compound & space group & system & theory & remark & result \\
\hline
NbB2 & P6/mmm & O trapped at a vacancy of Nb, O next to 2 B, including the vacancy's formation, O taken from H2O with release of H2, removed Nb referred to the pure element & r²SCAN & not checked against measurements; the real crystal is probably full of vacancies, unlike this ideal one & solution energy E$_{sol}$ excluding zero-point energy 4.25 eV; E$_{sol}$ (with ZPE) 4.06 eV \\
tantalum (Ta) & Im$\bar{3}$m & phosphorus interstitial defect, most favorable site, P 6-fold coordinated to Ta, μ_P referenced to PH$_{3}$ consumed and H$_{2}$ formed & r²SCAN+rVV10 on rescaled r²SCAN geometries & not checked against measurements & solution energy E$_{sol}$ excluding zero-point energy -0.01 eV; solution energy including r2SCAN zero-point energy -0.16 eV \\
Al1 Os1 & Pm$\bar{3}$m & silicon substitutional on aluminum, chemical potentials bounded by the elemental phases or spontaneous vacancy formation, competing compounds not considered & RPBE on r²SCAN geometries & not checked against measurements & defect formation energy of dissolved Si, Os-rich chemical potentials, bulk Si reference -0.95 eV; defect formation energy of dissolved Si, Al-rich chemical potentials, bulk Si reference -0.23 eV \\
an extra Rh atom in amorphous GeSe & - & charge 0, mean over cells' lowest sites & HSE06 on r²SCAN geometries & not checked against measurements; a learned potential made the glass & solution energy relative to a free rhodium atom -5.51 eV \\